{"compound": "orthorhombic sodium nickel aluminum oxide Na9Ni7Al12O36", "space_group": "Amm2", "method": "r2SCAN meta-GGA", "bulk modulus K [GPa]": 97}